When interstitial O near the interface of SiO2 on the polar faces of Al0.25Ga0.75N (0.4 Å into the amorphous SiO2 from interface 2, the N face, (000-1), of Al0.25Ga0.75N against SiO2, bonded to 1 N + 1 Si at charge +1, bonded to 1 Al + 1 Ga + 1 Si at charge -2) is calculated with TASK (remark: one site in one model; a metastable level in HSE06; not converged with the cell's size; the same calculation in HSE06 missed its lab check), the ε(-1/-2) − E_VBM, Al0.25Ga0.75N is 1.61 eV.